Simulation summary

| crystal | space group | method | volume [A^3/atom] |
|---|---|---|---|
| tetragonal GaMgBi2 intermetallic | P4/mmm | GGA-PBEsol | 25.6 |
| monoclinic zirconium molybdenum selenide ZrMoSe4 | Cm | r2SCAN+D3(BJ) | 22.6 |